Crystal	Space group	Case	Theory	Remark	Result
In3B3P5As	P3m1	substitutional Ga impurity at the B site (next to 3 As and 1 P), 1/9 substitution	r2SCAN+SOC	-	electronic DOS in a window of about ±0.4 eV centered on the Fermi energy 0.069 states/eV per atom
YCuSi	P4/nmm	substitutional Pb impurity at the Si site, 1/8 substitution	r2SCAN+rVV10+SOC	-	electronic DOS in a window of about ±0.4 eV centered on the Fermi energy 0.336 states/eV per atom
Ti5TaAl6	Cmmm	-	LDA	-	electronic DOS in a window of about ±0.4 eV centered on the Fermi energy 0.815 states/eV per atom
Cu2HgGeSe2Te2	C2	In substituting for Hg, 1 in 4	r2SCAN	-	electronic DOS in a window of about ±0.4 eV centered on the Fermi energy 0.179 states/eV per atom
MnSnIn4S8	R3m	neutral Sn-on-S antisite (next to 3 In and 1 Sn), cell size N_atoms = 28	HSE06	not the ground state; doubtful: the cells may be in different spin or electronic states, so their differences needn't come from the stated change	electronic DOS in a window of about ±0.4 eV centered on the Fermi energy 0.077 states/eV per atom; spin polarization P close to the Fermi level 52.25 %; M_tot per cell 5.989 Bohr magnetons; largest on-site spin moment 4.322 Bohr magnetons
pentavanadium octasulfide	C2/m	substitutional Mo impurity at the vanadium site (site 2 of 3), 1/10 substitution	r2SCAN	doubtful	electronic DOS in a window of about ±0.4 eV centered on the Fermi energy 0.354 states/eV per atom; spin polarization P close to the Fermi level 62.75 %; largest on-site spin moment 1.857 Bohr magnetons
La4Te2SeS	P2/m	substitutional I impurity at the Se site, 1/4 substitution	r2SCAN	doubtful: the average over energy may be far from the value at the Fermi level itself, and can even change the other way	electronic DOS in a window of about ±0.4 eV centered on the Fermi energy 0.555 states/eV per atom
hafnium diboride	P-3m1	substitutional Ga impurity at the Hf site, 1/18 substitution	r2SCAN	doubtful: the k-mesh, or the interpolation on it, may be too coarse	electronic DOS in a window of about ±0.4 eV centered on the Fermi energy 0.080 states/eV per atom
LiBa3Ta2O9	P-3m1	substitutional Ru impurity at the Ta site, 1/6 substitution	BEEF-vdW	-	electronic DOS in a window of about ±0.4 eV centered on the Fermi energy 0.425 states/eV per atom
SrCuGe	P6_3/mmc	neutral vacancy on the Ge sublattice, cell size N_atoms = 24	PBEsol	-	electronic DOS in a window of about ±0.4 eV centered on the Fermi energy 0.601 states/eV per atom
Mn2FePdNi2	P4mm	-	r2SCAN+rVV10	-	electronic DOS in a window of about ±0.4 eV centered on the Fermi energy 0.499 states/eV per atom; spin polarization P close to the Fermi level -45.91 %; largest on-site spin moment 3.969 Bohr magnetons
ordered Sr0.125Ca0.875	Fm-3m	-	r2SCAN-L	-	electronic DOS in a window of about ±0.4 eV centered on the Fermi energy 1.178 states/eV per atom
Fe2CoNi4	I4/mmm	-	r2SCAN	-	electronic DOS in a window of about ±0.4 eV centered on the Fermi energy 0.938 states/eV per atom; spin polarization P close to the Fermi level -69.91 %; largest on-site spin moment 2.785 Bohr magnetons
Ba4Zn4N	I4/mmm	-	r2SCAN	-	electronic DOS in a window of about ±0.4 eV centered on the Fermi energy 0.692 states/eV per atom
L12 Fe3Ge	-	substitutional Pt impurity at the Ge site, 1/8 substitution	PBEsol+SOC	-	electronic DOS in a window of about ±0.4 eV centered on the Fermi energy 0.841 states/eV per atom; M_tot per cell 52.71 Bohr magnetons; largest on-site spin moment 2.207 Bohr magnetons; maximum absolute local orbital moment 0.056 Bohr magnetons
TaNb2W4Cr	C2/m	-	HSE06	-	electronic DOS in a window of about ±0.4 eV centered on the Fermi energy 0.498 states/eV per atom
vanadium(II) sulfide	P-6m2	substitutional Ti impurity at the vanadium site, 1/18 substitution	HSE06	-	electronic DOS in a window of about ±0.4 eV centered on the Fermi energy 0.518 states/eV per atom
WCoNi	C2	-	HSE12s	-	electronic DOS in a window of about ±0.4 eV centered on the Fermi energy 0.501 states/eV per atom
YCoGa	P31m	-	LDA	-	electronic DOS in a window of about ±0.4 eV centered on the Fermi energy 0.871 states/eV per atom
NiCu3O6	Cmmm	Mn substituting for Cu (site 1 of 2), 1 in 9	r2SCAN	-	electronic DOS in a window of about ±0.4 eV centered on the Fermi energy 0.290 states/eV per atom; spin polarization P close to the Fermi level -22.18 %; M_tot per cell 14.97 Bohr magnetons
ordered Sn0.2Ge0.8	C2/m	substitutional In impurity at the Sn site, 1/6 substitution	HSE06	-	electronic DOS in a window of about ±0.4 eV centered on the Fermi energy 0.072 states/eV per atom
La2AsSe	P4/mmm	-	r2SCAN	-	electronic DOS in a window of about ±0.4 eV centered on the Fermi energy 0.381 states/eV per atom
L12 Pt3Sn	Pm-3m	-	r2SCAN+SOC	-	electronic DOS in a window of about ±0.4 eV centered on the Fermi energy 0.331 states/eV per atom
Ta6NbMo	Cmmm	-	PBEsol	-	electronic DOS in a window of about ±0.4 eV centered on the Fermi energy 1.228 states/eV per atom
HfNb4N5	I4/m	C substituting for N (next to 2 Hf and 4 Nb), 1 in 20	HSE06	-	electronic DOS in a window of about ±0.4 eV centered on the Fermi energy 0.247 states/eV per atom
MoCo2Ni	Fmmm	-	r2SCAN+rVV10	-	electronic DOS in a window of about ±0.4 eV centered on the Fermi energy 1.105 states/eV per atom
AuAg4Ga	Amm2	substitutional Sn impurity at the Ga site, 1/6 substitution	r2SCAN	-	electronic DOS in a window of about ±0.4 eV centered on the Fermi energy 0.263 states/eV per atom
L21 NbRu2Al	-	substitutional Ge impurity at the Al site, 1/8 substitution	r2SCAN+rVV10+SOC	-	electronic DOS in a window of about ±0.4 eV centered on the Fermi energy 0.294 states/eV per atom
TaW6Mo	P4/mmm	substitutional Hf impurity at the Ta site, 1/4 substitution	LDA	-	electronic DOS in a window of about ±0.4 eV centered on the Fermi energy 0.429 states/eV per atom
CaIrO4	C2/c	-	optPBE-vdW	-	electronic DOS in a window of about ±0.4 eV centered on the Fermi energy 0.576 states/eV per atom; spin polarization P close to the Fermi level 44.41 %; largest on-site spin moment 0.457 Bohr magnetons
Hf3CoGe2	Pnma	-	optB88-vdW	-	electronic DOS in a window of about ±0.4 eV centered on the Fermi energy 0.643 states/eV per atom
LaAuCu4	F-43m	neutral Cu-on-Au antisite, cell size N_atoms = 24	LDA	-	electronic DOS in a window of about ±0.4 eV centered on the Fermi energy 0.466 states/eV per atom